First-principles data

farringtonite-type MgCo2(PO4)2(010) (outermost layer CoO (out of CoO2), subsurface PO, O (out of CoO2) and O) was studied in r2SCAN+U, where its surface energy equals 1.19 J/m². Within r2SCAN, the complex formed by a copper-for-gallium substitution and gallium on the arsenic site (CuGa–GaAs) in gallium arsenide (GaAs) (remark: Cu_Ga–Ga_As can rearrange into a lower defect) is found to have a (0/-1) thermodynamic transition level above the valence band edge of 0.26 eV and a (-1/-2) thermodynamic transition level above the valence band edge of 0.51 eV. Within r2SCAN, a random solid solution of Ag0.254Rh0.746 (Fm-3m) is found to have a mixing enthalpy ΔH_mix of 191.9 meV per atom, a mixing enthalpy interaction parameter of 1.013 eV per shared site, a ρ_calc of 11.89 g/cc and a deviation from Vegard's law, (V − V_Vegard)/V_Vegard of -0.2 %. Within r2SCAN, Ti6InSn(011) (Amm2) (outermost layer TiSn, subsurface Ti and, on the other side, outermost layer Ti, subsurface In) is found to have a mean E_surf of 1.55 J/m² and an average of the principal surface stresses (mean of both faces, tension positive) of 1.5 N/m.